Computed values

## the reaction CH3NCCH* → CH2NCCH* + H* on Ru(10-11)
rev-vdW-DF2 results
remark: this method missed its lab check
reaction barrier measured from the adsorbed reactant: 0.74 eV

## CH₂N(ads) → CH₂(ads) + N(ads) on NiAl(110) with mixed Al/Ni termination
optB88-vdW//rev-vdW-DF2 results
remark: the same calculation in rev-vdW-DF2 missed its lab check
reaction barrier measured from the adsorbed reactant: 1.84 eV

## the reaction SiH2Cl2* → SiH2Cl* + Cl* on Si-terminated C54-TiSi2(111)
optB88-vdW//rev-vdW-DF2 results
remark: the same calculation in rev-vdW-DF2 missed its lab check; only an estimate, as no saddle converged
reaction barrier measured from the adsorbed reactant: 0.17 eV
transition-state level on the energy profile, with the gas-phase reactant as zero: -0.25 eV

## SiF₃I_ad → SiF₃_ad + I_ad on IrSi (011) (Si-terminated, axes b < a < c)
RPBE//rev-vdW-DF2 results
remark: the reactant is unbound in this method, so this means little
reaction barrier measured from the adsorbed reactant: 0.76 eV

## CH₃CH₂C(O)CHCHCHCHCH* dissociation to CH₃CH₂C(O)CHCHCCHCH* + H* at the (110) surface of molybdenum
RPBE//rev-vdW-DF2 results
reaction barrier measured from the adsorbed reactant: 0.43 eV

## bond cleavage in Ta(NH₃)Br₅* yielding Ta(NH₃)Br₄* + Br* on ε-TaN(101̄1) terminated by N atoms
optB88-vdW//rev-vdW-DF2 results
remark: the same calculation in rev-vdW-DF2 missed its lab check; the saddle is mainly another motion than the bond's breaking
reaction barrier measured from the adsorbed reactant: 0.06 eV

## CH₃NCH₂* → CH₃NCH* + H* on the Si-terminated NiSi₂(111) surface
optB88-vdW//rev-vdW-DF2 results
remark: the same calculation in rev-vdW-DF2 missed its lab check
reaction barrier measured from the adsorbed reactant: 0.86 eV
transition-state level on the energy profile, with the gas-phase reactant as zero: -0.55 eV

## CH₃CH(CH₃)NC* dissociation to CH₃CH(CH₂)NC* + H* at the (111) surface of nickel
rev-vdW-DF2 results
remark: this method missed its lab check
reaction barrier measured from the adsorbed reactant: 0.93 eV

## decomposition of adsorbed SiBr₃N(CH₃)₂ to adsorbed SiBr₂N(CH₃)₂ and adsorbed Br on the silicon-terminated (101̄1) face of hexagonal MoSi₂
rev-vdW-DF2 results
remark: this method missed its lab check; the saddle is mainly another motion than the bond's breaking
reaction barrier measured from the adsorbed reactant: 0.62 eV
transition-state level on the energy profile, with the gas-phase reactant as zero: -0.11 eV

## the reaction SiH3OC(CH3)(CHC(CH3)(O))* → acac* + SiH3* on Co/Si-terminated CoSi(100), acac: acetylacetonate
RPBE//rev-vdW-DF2 results
remark: a lower, chelated state may have been missed; it probably has a faster way to split
reaction barrier measured from the adsorbed reactant: 1.10 eV

## Al(C₂H₅)Cl* → AlCl* + C₂H₅* on Al-terminated RuAl(100)
optB88-vdW//rev-vdW-DF2 results
remark: the same calculation in rev-vdW-DF2 missed its lab check
reaction barrier measured from the adsorbed reactant: 0.51 eV

## elementary step *SiOC(CF₃)(CHC(CF₃)(O)) → *hfac + *Si over Rh(211), hfac: hexafluoroacetylacetonate
optB88-vdW//rev-vdW-DF2 results
remark: the same calculation in rev-vdW-DF2 missed its lab check; the barrier may be too low, as DFT didn't follow the whole path
reaction barrier measured from the adsorbed reactant: 1.16 eV

## Ti(NH₂)Cl₃(ads) → Ti(NH₂)Cl₂(ads) + Cl(ads) on TiN(100) with mixed N/Ti termination
optB88-vdW//rev-vdW-DF2 results
remark: the same calculation in rev-vdW-DF2 missed its lab check
reaction barrier measured from the adsorbed reactant: 1.15 eV

## CH₃CC* → CH₂CC* + H* on the Si-terminated NbSi₂(101̄2) surface
RPBE//rev-vdW-DF2 results
reaction barrier measured from the adsorbed reactant: 1.36 eV

## the reaction CHCO* → CH* + CO* on Ir(111)
rev-vdW-DF2 results
remark: this method missed its lab check
reaction barrier measured from the adsorbed reactant: 0.41 eV

## CHNH* → HCN* + H* on the Sc/Si-terminated ScSi(010) surface (lattice constants c < a < b)
RPBE//rev-vdW-DF2 results
reaction barrier measured from the adsorbed reactant: 1.34 eV

## Ni(CH₂CHCH₂)(ads) → Ni(CH₂CHCH)(ads) + H(ads) on NiSi(111) with mixed Ni/Si termination
rev-vdW-DF2 results
remark: this method missed its lab check; the barrier may be too low, as DFT didn't follow the whole path
reaction barrier measured from the adsorbed reactant: 1.23 eV

## (CH₃)₂NNH₂(ads) → CH₃N(CH₃)NH(ads) + H(ads) on HfN(100) with mixed Hf/N termination
r2SCAN+rVV10//rev-vdW-DF2 results
remark: the same calculation in rev-vdW-DF2 missed its lab check; the program warned about an electronic state; the barrier may be too low, as DFT didn't follow the whole path
reaction barrier measured from the adsorbed reactant: 0.58 eV
transition-state level on the energy profile, with the gas-phase reactant as zero: -1.04 eV

## reaction OH* → H* + O* on Mo/N-terminated β-Mo2N(001)
r2SCAN+rVV10//rev-vdW-DF2 results
remark: the same calculation in rev-vdW-DF2 missed its lab check
reaction barrier measured from the adsorbed reactant: 0.88 eV

## elementary step SiHF* + * → SiH* + F* on tetragonal WSi₂(112) with Si termination
rev-vdW-DF2 results
remark: this method missed its lab check; the surface itself rearranges
reaction barrier measured from the adsorbed reactant: 0.58 eV

## reaction Al(dmap)I2* → AlI2* + dmap* on Al-terminated θ-CuAl2(001), dmap: 1-dimethylamino-2-propoxide
r2SCAN+rVV10//rev-vdW-DF2 results
remark: the same calculation in rev-vdW-DF2 missed its lab check; DFT didn't follow the whole path
reaction barrier measured from the adsorbed reactant: 1.26 eV
transition-state level on the energy profile, with the gas-phase reactant as zero: -0.92 eV

## AlH(CH₃)₂* → Al(CH₃)₂* + H* on the Al-terminated Al₃Ta(110) surface
r2SCAN+rVV10//rev-vdW-DF2 results
remark: the same calculation in rev-vdW-DF2 missed its lab check; the top lies below the separated reactants or products
reaction barrier measured from the adsorbed reactant: 0.55 eV
transition-state level on the energy profile, with the gas-phase reactant as zero: -1.41 eV

## the reaction Sc(CH3NC(CH3)NCH2)* → Sc* + CH3NC(CH3)NCH2* on Al/Sc-terminated Al3Sc(111) precovered with 12.1 N per nm², 1.16 nm² cell
rev-vdW-DF2 results
remark: this method missed its lab check on clean surfaces' barriers; the surface itself rearranges; the layer rearranges into a lower form than its reference; the layer has a lower arrangement that the search missed; counts from the reactant's rearranged layer; the top may be too high, as its layer is in a higher form than the reactant's; may include a further rebuilding of the surface; only an estimate, as no saddle converged
reaction barrier measured from the adsorbed reactant: 1.68 eV

## SiH₂CH₃* dissociation to SiHCH₃* + H* at the (111) surface of copper
rev-vdW-DF2 results
remark: this method missed its lab check
reaction barrier measured from the adsorbed reactant: 0.31 eV

## CCHC(CHC)CHC(a) → CCHCCHC(a) + CHC(a) on the cobalt (0001) surface
r2SCAN+rVV10//rev-vdW-DF2 results
remark: the same calculation in rev-vdW-DF2 missed its lab check; its magnetic state may differ from rev-vdW-DF2's
reaction barrier measured from the adsorbed reactant: 1.20 eV

## decomposition of adsorbed CH₃NCH₂ to adsorbed CH₃NCH and adsorbed H on silicon-terminated HfSi(210) (indexed with b < c < a)
optB88-vdW//rev-vdW-DF2 results
remark: the same calculation in rev-vdW-DF2 missed its lab check
reaction barrier measured from the adsorbed reactant: 0.58 eV
transition-state level on the energy profile, with the gas-phase reactant as zero: -1.06 eV

## reaction Co(acac)2* → Co(CH3C(O)CHC(CH2)O)(acac)* + H* on Al/Co-terminated CoAl(110), acac: acetylacetonate
RPBE//rev-vdW-DF2 results
remark: the reactant is unbound in this method, so this means little; the top lies below the separated reactants or products
reaction barrier measured from the adsorbed reactant: -0.20 eV

## CH₃OH(a) → CH₃(a) + OH(a) on the tungsten (110) surface
optB88-vdW//rev-vdW-DF2 results
remark: the same calculation in rev-vdW-DF2 missed its lab check; a structure isn't fully relaxed
reaction barrier measured from the adsorbed reactant: 1.00 eV
transition-state level on the energy profile, with the gas-phase reactant as zero: 0.08 eV